Calculated properties

Ni2FeAsO6 [R3] by r²SCAN+U → splitting between the top valence band and the next same-spin band 0.00 eV
Mg3BiN [C2/m] by r2SCAN meta-GGA → D(E<sub>F</sub>) with spin-orbit interaction 0.20 per eV per atom
hexagonal MgTi<sub>5</sub> [P-6m2] by r2SCAN meta-GGA → nearest-neighbour Ti–Ti distance 2.80 Å, nearest-neighbour Mg–Mg distance 2.96 Å
orthorhombic Rb<sub>3</sub>AlAs<sub>2</sub> [Ibam] by r²SCAN+rVV10 → VB1–VB2 splitting 0.33 eV
monoclinic AuGe<sub>5</sub>Te<sub>4</sub> [Cm] by r²SCAN+rVV10 → worst-axis resistivity scaling figure of merit ρ<sub>0</sub> × λ 39.1 ×10⁻¹⁶ Ω m²
rhombohedral BaIrCuGa [R3m] by r2SCAN meta-GGA → shear modulus G 23.4 GPa, elastic modulus (E) 63.4 GPa, Poisson's ratio 0.35, density 8.39 g/cm³, bulk modulus of elasticity 68.9 GPa, universal anisotropy index A^U 2.3
rhombohedral Ba<sub>4</sub>N<sub>2</sub>ClF [R-3m] by r²SCAN+rVV10 → occupation n_5p per Ba atom 5.9, occupied Ba 5p band centre relative to the VBM -12.51 eV, occupation n_2p per N atom 4.7, occupied N 2p band centre relative to the VBM -0.43 eV, occupation n_3p per Cl atom 5.7, occupied Cl 3p band centre relative to the VBM -4.63 eV
trigonal RbLiPaBr<sub>6</sub> [P-31c] by r²SCAN+rVV10 → E<sub>form</sub> -1.8 eV per atom